Computed values

[DFT-PBEsol] 2H-moly disulfide, molybdenum-site rhenium adjacent to sulfur-site carbon (Re_Mo–C_S), 2H, expt. lattice constants, q = -1, Cs defect symmetry: bond length C-Re (at the defect) = 1.976 Å